amorphous In-Ga-Zn oxide (In:Ga:Zn = 2:1:3), O atom (bonded to 1 In and 2 Ga; 3.11 Å from the defect) at interstitial H (charge +1; as a hydroxyl; nearest metals Ga at 2.4 Å, Zn at 2.6 Å, Zn at 2.7 Å, In at 2.7 Å and Ga at 3.0 Å) by r²SCAN (remark: such values missed their lab check; a learned potential made the glass) → C_Q (e²qQ/h) of ¹⁷O 5.04 MHz, asymmetry parameter of the nuclear quadrupole interaction 0.34
β-phase Si3N4(0001) with 6.0 OH and 6.0 NH per nm² and 5.3 HCl per nm² adsorbed on it, removal of one surface atom as NH3(g), surface area of 1.50 nm² per cell by HSE06//r2SCAN+rVV10 (remark: not checked against measurements; a rebuilt layer, which a real surface needn't reach; an upper bound; the starting surface has a lower form) → lowest removal energy found among the sites, with any ligands supplied by the surface 1.94 eV
surface decomposition of HCHO* to HCO* + H* on the Si termination of Mo5Si3(110) by optB88-vdW//rev-vdW-DF2 (remark: the same calculation in rev-vdW-DF2 missed its lab check) → forward activation barrier from the adsorbed reactant 0.99 eV, apparent activation barrier, referenced to the gas-phase reactant -0.94 eV
HZO (HfZrO4) (#7), silicon atom occupying a hafnium lattice site, net spin moment: 0 μB for charge 0, 1 μB for charge -1, metastable defect configuration for charge 0 by r²SCAN (remark: such values missed their lab check) → Franck–Condon relaxation energy in charge state 0 after a vertical transition from charge state -1 1.95 eV, HR factor, q = 0, starting at the q = -1 geometry 44, effective vibrational energy ħΩ of the charge 0 state along the 0/-1 configuration coordinate 41 meV, effective vibrational energy ħΩ of the charge -1 state along the 0/-1 configuration coordinate 25 meV
clean InAs(110) surface, reaction GeH4(g) → GeH3* + H* (dissociative adsorption; GeH3 goes to the In atom and H to the As atom) at two bonded surface atoms (bare In and bare As), A = 1.57 nm² per surface cell by r2SCAN+rVV10 (remark: this method missed its lab check on barriers) → activation barrier relative to the adsorbed state 1.28 eV, transition-state energy relative to the separated reactants 0.94 eV, E_a,rev 1.09 eV, overall reaction barrier, maximum energy rise from any state to a subsequent state 1.28 eV
antipolar o-ZrO2 (Pbca) with 3.12% of cation sites occupied by Sr and 3.12% by Mo, 0 GPa, Zr30SrMoO64 quasirandom supercell, single configuration by r2SCAN+rVV10 → average effective coordination number of O 3.3, mean bond length around O 2.138 Å
cubic boron nitride, erbium atom occupying a boron lattice site by HSE (remark: not converged with the cell's size; the host's gap may be too narrow; 4f levels left out) → transition level ε(1+/0) measured from the VBM 0.24 eV, transition level ε(1+/0) measured down from the CBM 5.55 eV
Ga-Zn-O in the amorphous phase (Ga:Zn at. ratio 1:1), O atom (neighbours Ga at 1.90 Å (which has 3 O), Ga at 1.95 Å (4 O), Zn at 1.99 Å (4 O), Zn at 2.15 Å (4 O); 1.58 Å from the defect) at an O vacancy (charge +1; the missing O was bonded to 2 Ga and 1 Zn; nearest metals Ga at 1.6 Å, Ga at 2.0 Å, Zn at 2.4 Å, Zn at 3.1 Å and Zn at 3.2 Å) by LAK on r2SCAN geometries (remark: a learned potential made the glass; this form is never the stable one in HSE06) → s-orbital spin population in the atom's PAW sphere 0.005 electrons, p contribution to the atom's net spin in its projector augmented-wave (PAW) sphere 0.052 electrons